First-principles data

## ScAgSnS4 (Imma)
HSE results
computed maximum gap around the Fermi energy: 0.925 eV
computed gap between the highest occupied and lowest unoccupied levels: 0.925 eV

## Bi6O8S (No. 148), Ge_Bi center, 16.7% Ge doping
HSE results
computed maximum gap around the Fermi energy: 2.668 eV
computed gap between the highest occupied and lowest unoccupied levels: 0.000 eV

## Zn8S5Se3 (Pmm2), Br substituting for Se (site 2 of 2), 1 in 6
HSE results
computed maximum gap around the Fermi energy: 2.711 eV
computed gap between the highest occupied and lowest unoccupied levels: 0.000 eV

## Mn2Cr3FeO8 (R-3m), neutral Fe-on-Cr antisite, 28-atom cell
r²SCANh results
computed maximum gap around the Fermi energy: 1.623 eV
computed gap between the highest occupied and lowest unoccupied levels: 1.623 eV
net μ_spin per cell: 10 Bohr magnetons
largest atomic spin magnetic moment: 4.136 Bohr magnetons

## Sc3AlN4 (No. 47)
TM results
computed maximum gap around the Fermi energy: 0.348 eV
computed gap between the highest occupied and lowest unoccupied levels: 0.348 eV

## TiSiC2 (P-4m2)
DD-r²SCANH results
computed maximum gap around the Fermi energy: 1.449 eV
computed gap between the highest occupied and lowest unoccupied levels: 1.449 eV

## RbGaBr6 (No. 1), Te_Br center (site 3 of 6), 1 of 18 replaced
LDA results
remark: doubtful
computed maximum gap around the Fermi energy: 0.859 eV

## β-Gd2Mo3O12 (No. 113)
SCAN+rVV10 results
computed maximum gap around the Fermi energy: 3.865 eV
computed gap between the highest occupied and lowest unoccupied levels: 3.865 eV

## InGaTe3 (P1), neutral Te vacancy (next to 2 Ga and 1 In), 30-atom cell
HSE results
computed maximum gap around the Fermi energy: 1.146 eV
computed gap between the highest occupied and lowest unoccupied levels: 1.146 eV

## MgAlNO (No. 29), Cu_Mg center, 1 of 8 replaced
DD-RSH-CAM results
computed maximum gap around the Fermi energy: 5.506 eV
computed gap between the highest occupied and lowest unoccupied levels: 5.506 eV
net μ_spin per cell: 1 Bohr magnetons
largest atomic spin magnetic moment: 0.891 Bohr magnetons

## PoI4 (P-1), Se substituting for I (2-fold site), 1 in 24
HSE06+D3(BJ) results
remark: doubtful
computed maximum gap around the Fermi energy: 1.350 eV

## Bi2Sb4S4Te5, Ge_Bi center (next to 2 S and 4 Te) in a sheet, 1 of 4 replaced
LDA results
computed maximum gap around the Fermi energy: 0.617 eV
computed gap between the highest occupied and lowest unoccupied levels: 0.000 eV